Simulation summary

Q: What does r2SCAN+rVV10 give for C16H18N4O2 [P-1, no. 2]?
A: The distance to the convex hull is 162 meV atom⁻¹, the cohesion energy is 4.92 eV/atom and the D_calc is 1.47 g/cm3.

Task: estimate the r2SCAN result for La2Ir3PtAs4 (lanthanum iridium platinum arsenide) [P-4m2, no. 115].
Answer: average QTAIM charge of La 1.63 e, average QTAIM charge of Ir -0.74 e, average QTAIM charge of Pt -0.64 e and average QTAIM charge of As -0.10 e

Task: estimate the r2SCAN result for the Ba-Ca-Mg compound BaCa6Mg6 [Immm, no. 71].
Answer: mean Bader basin volume V_Bader of Ba 37.7 Å^3, mean Bader basin volume V_Bader of Ca 21.1 Å^3 and mean Bader basin volume V_Bader of Mg 46.8 Å^3

Q: What does r2SCAN give for YNiP2 [P4/nmm]?
A: The unscreened intraband plasma energy is 3.97 eV, the lowest unscreened intraband plasma energy over electric-field directions is 2.35 eV, the first (lowest) plasmon energy is 18.08 eV, the solar absorptance of an opaque sample is 41 %, the luminous transmittance of a 10 nm thick film is 32 % and the hyperbolic bandwidth is 0.00 eV.

Q: What does r2SCAN give for Sc2MoMn3 [C2/m]?
A: The ρλ figure of merit along the worst transport axis is 37.5 ×10⁻¹⁶ Ω m².

Task: estimate the r2SCAN result for the Mo-Ni-Pt compound MoNiPt6 [C2/m, no. 12].
Answer: molybdenum 4d occupation number per atom 5.1, centroid of the occupied Mo 4d PDOS (E_F = 0) -3.51 eV, nickel 3d occupation number per atom 8.7, centroid of the occupied Ni 3d PDOS (E_F = 0) -2.06 eV, platinum 5d occupation number per atom 8.9 and centroid of the occupied Pt 5d PDOS (E_F = 0) -3.74 eV

Task: estimate the r2SCAN+rVV10 shifted to the HSE06 gap result for Cs2BaCu2Cl6 (cesium barium copper chloride) [C2/m, no. 12].
Answer: principal refractive index at 589 nm (axis inclined 10° to c) 1.71, refractive index at 589 nm for light polarized along b 1.72 and index of refraction at 589 nm approximately perpendicular to the bc-plane 1.74

Task: estimate the r2SCAN result for the Ca-In-Sn compound CaInSn [P6_3/mmc, no. 194].
Answer: tin 5p occupation number per atom 3.3 and centroid of the occupied Sn 5p PDOS (E_F = 0) -2.73 eV

Task: estimate the r2SCAN+U result for MnInMoF6 (manganese indium molybdenum fluoride) [P-31c, no. 163].
Answer: enthalpy of formation -2.59 eV/atom

Q: What does r2SCAN+rVV10 give for Ba4AlP4 (barium aluminum phosphide) [P4_2/nmc, no. 137]?
A: The J_s is 0.036 T and the spin polarisation at the Fermi level is -68 %.

Q: What does r2SCAN give for FrPuSbO6 [C2/m, no. 12]?
A: The nearest-neighbour Pu–O distance is 1.96 Å, the nearest-neighbour Sb–O distance is 1.96 Å and the nearest-neighbour Fr–O distance is 3.26 Å.

Q: What does r2SCAN+rVV10 shifted to the HSE06 gap give for the Cs-Ca-Bi compound CsCaBi [P4/nmm, no. 129]?
A: The refractive index at 589 nm (E ⊥ c) is 3.27 and the refractive index n_c at 589 nm is 3.39.